Calculated properties

monoclinic HfO$_{2}$ in P2$_{1}$/c, no. 14, N substitutional on O, charge +2, spin 1/2, on the O site with 3 Hf at a mean 2.08 Å, about C1 symmetry, nucleus: O with 3 Hf at 2.05 to 2.11 Å, 2.71 Å from the atom with the most spin by HSE06 => principal ¹⁷O hyperfine value (smallest in size) -3.92 MHz, principal ¹⁷O hyperfine value (middle in size) -3.99 MHz, principal ¹⁷O hyperfine value (largest in size) -18.4 MHz, core-polarization part of the isotropic ¹⁷O hyperfine coupling 3.78 MHz
alpha-quartz SiO$_{2}$, vanadium substitutional on Si, charge 0, spin 1/2, about C2 symmetry, nucleus: O with 2 Si at 1.61 Å, 3.59 Å from the atom with the most spin, mean of 2 alike by HSE06 => principal ¹⁷O hyperfine value (smallest in size) -0.62 MHz, principal ¹⁷O hyperfine value (middle in size) -0.70 MHz, principal ¹⁷O hyperfine value (largest in size) -1.54 MHz, core-polarization part of the isotropic ¹⁷O hyperfine coupling 0.07 MHz